When D023 ZrAl$_{3}$(100) surface (I4/mmm) (slab thickness = 8.0 Å) is calculated with PBE, the average DOS within approximately ±0.2 eV of the Fermi level is 0.532 states/eV per atom.

When tetragonal TiNbO$_{4}$(100) surface (I$\bar{4}$m2) (slab thickness = 3.9 Å) is calculated with PBEsol, the average DOS within approximately ±0.2 eV of the Fermi level is 0.389 states/eV per atom.

We ran AM05 on Hf2Ge3SiN8 (Pm) and found that its conduction-band effective mass is 0.34 m₀.

We ran r2SCAN on orthorhombic MoCr$_{2}$Ge$_{6}$(001) surface (C222) (slab thickness = 20.0 Å) (remark: doubtful) and found that its workfunction is 4.4 eV.